Compound & Symmetry & Theory & Remark & Result \\
\hline
Sc2MnCuGa4 & Amm2 & r2SCAN meta-GGA & doubtful: it includes the strain energy of another functional's geometry & formation energy from the elements -0.48 eV/atom \\
Cs2 F5 Rh1 & P4/mmm, tetragonal & WC & - & net spin moment 0.02 Bohr magnetons per atom \\